Simulation summary

Compound, Space group, System, Functional, Remark, Result
amorphous In-Zn oxide (In:Zn = 2:1), -, "O atom (of a hydroxyl; neighbours In at 2.21 Å (which has 6 O), In at 2.27 Å (5 O); H at 0.970 Å; 0.97 Å from the defect) at interstitial H (charge -1; as a hydroxyl; nearest metals Zn at 2.3 Å, In at 2.5 Å, In at 2.7 Å, In at 2.8 Å and In at 2.9 Å)", LAK ΔSCF on r²SCAN geometries, "a learned potential made the glass; it may ionize in a larger cell; metals trap two of the electrons, and in HSE06 such forms are almost never as stable as charge +1; without the cell's charged background, about 0.2 eV higher per unit of positive charge", XPS chemical shift ΔE_b of the O 1s level relative to its mean in the defect-free film 1.23 eV
adsorbate-free Ru(0001), -, "O atom (bonded to C and Ti, and to Ru of the surface; one of 3 alike) of intact adsorbed Ti(OiPr)4, θ = 0.63 nm⁻²", r²SCAN ΔSCF on r²SCAN+rVV10 geometries, not checked against measurements, "core-level O 1s binding-energy shift (relative to O bonded to C and Ti in gaseous Ti(OiPr)4, after adding the adsorbate-free surface's work function) 0.35 eV; initial-state part of the O 1s shift (relative to O bonded to C and Ti in gaseous Ti(OiPr)4, after adding the adsorbate-free surface's work function) 2.64 eV; final-state (screening) part of the O 1s shift (relative to O bonded to C and Ti in gaseous Ti(OiPr)4, after adding the adsorbate-free surface's work function) -2.29 eV"
bare bixbyite Y2O3(111), -, "O atom (bonded to Mo) of intact adsorbed MoO2Cl2, coverage 0.52 per nm²", PBEsol ΔSCF on r²SCAN+rVV10 geometries, "not checked against measurements; partly dissociated, with a bond stretched by over 18%; at best metastable, as a reacted form is lower; less sure, as electrons probably drifted into a level that the hole pulls down", O 1s binding energy shift relative to O bonded to Mo in gas-phase MoO₂Cl₂ -2.34 eV
"NH/TiN(111) (1 ML, bulk-continuation N sites)", -, "O atom (bonded to 2 O, and to Ti of the surface) of intact adsorbed O3, θ = 1.08 nm⁻²", PBEsol ΔSCF on r²SCAN+rVV10 geometries, "not checked against measurements; an idealized termination; at best metastable, as a reacted form is lower; a bond of the surface opens", "core-level O 1s binding-energy shift (relative to O bonded to 2 O in gaseous O3, after adding the adsorbate-free surface's work function) -10.59 eV"
bilayer of a-HfO₂ on top of a-InGaZn₄O₇, -, "O atom (bonded to 1 Ga at 1.97 Å, 2 Zn at 1.98 to 2.06 Å and 1 In at 2.14 Å; 2.6 Å from the defect's centre; 3.5 Å into the amorphous InGaZn4O7 from the interface) at an O vacancy (charge 0; 2.7 Å into the amorphous InGaZn4O7 from the interface) in a stack", r²SCAN ΔSCF on HSE06 geometries, atoms' shifts narrowly missed their lab check; one small model of the interface, ΔBE(O 1s) vs. the interior mean of defect-free amorphous InGaZn₄O₇ 0.09 eV
In₂O₃ with an amorphous structure, -, "O atom (neighbours In at 2.10 Å (which has 5 O), In at 2.15 Å (5 O), In at 2.17 Å (6 O), In at 2.18 Å (6 O)), quenched sample no. 6, free of defects", r²SCAN ΔSCF, not checked against measurements; a learned potential made the glass, XPS chemical shift ΔE_b of the O 1s level relative to its mean in the defect-free film 0.36 eV
amorphous In-Ga mixed oxide with a molar In-to-Ga ratio of 3:1, -, "O atom (neighbours In at 2.06 Å (which has 6 O), In at 2.11 Å (6 O), In at 2.13 Å (6 O); 3.42 Å from the defect) at an O vacancy with one H 2.3 Å away (charge -1; as H on metal; the missing O was bonded to 3 In; the metals nearest to the vacant site are In at 1.3 Å, In at 2.0 Å, In at 2.5 Å, In at 3.7 Å and In at 3.8 Å)", HSE06 ΔSCF on r²SCAN geometries, "not checked against measurements; a learned potential made the glass; the structure isn't a minimum in HSE06; it may ionize in a larger cell; metals trap two of the electrons, and in HSE06 such forms are almost never as stable as charge +1; without the cell's charged background, about 0.2 eV higher per unit of positive charge", XPS chemical shift ΔE_b of the O 1s level relative to its mean in the defect-free film -0.74 eV
baddeleyite-type HfO₂, -, "lutetium substitutional on hafnium neighboring a tantalum substitutional on hafnium, charge 0, atom: O with 1 Ta at 1.91 Å, 1 Hf at 2.17 Å and 1 Lu at 2.20 Å, 1.9 Å from the defect", r²SCAN ΔSCF, such values missed their lab check, "ΔE_B(O 1s) relative to the same site in the perfect lattice 0.14 eV; O 1s XPS chemical shift vs. the mean of all oxygen sites in the defect-free crystal -0.11 eV; initial-state term of ΔE_B(O 1s) (defective minus perfect crystal, same site) 0.26 eV; final-state contribution to the O 1s core-level shift relative to the same site in the perfect crystal -0.12 eV"
Si₂N₂O, Cmc2₁, "nitrogen on the oxygen site neighboring nitrogen on the oxygen site, charge +2, atom: O with 2 Si at 1.63 Å, 3.3 Å from the defect", HSE06 ΔSCF on r²SCAN geometries, such values missed their lab check, O 1s BE shift vs. pristine crystal 1.19 eV
amorphous In-Ga-Zn oxide (In:Ga:Zn = 2:1:3), -, "O atom (neighbours Zn at 2.00 Å (which has 4 O), In at 2.05 Å (5 O), In at 2.13 Å (6 O), Zn at 2.18 Å (5 O)), defect-free, quenched sample 6", LAK ΔSCF on r²SCAN geometries, not checked against measurements; a learned potential made the glass, XPS chemical shift ΔE_b of the O 1s level relative to its mean in the defect-free film -0.31 eV
amorphous Al₂O₃ with an orthorhombic HfO₂(100) overlayer, -, O atom (bonded to 3 Al at 1.76 to 1.87 Å; 4.9 Å into the amorphous Al2O3 from the interface) in a stack, HSE06 ΔSCF, atoms' shifts narrowly missed their lab check; one small model of the interface, O 1s core-level shift with respect to the mean binding energy in the a-Al₂O₃ interior -0.49 eV
amorphous Ga-Zn mixed oxide with a molar Ga-to-Zn ratio of 5:1, -, "O atom (neighbours Ga at 1.79 Å (which has 4 O), Zn at 1.94 Å (5 O), Ga at 1.97 Å (6 O)), quenched sample no. 3, free of defects", LAK ΔSCF on r²SCAN geometries, not checked against measurements; a learned potential made the glass, XPS chemical shift ΔE_b of the O 1s level relative to its mean in the defect-free film -0.31 eV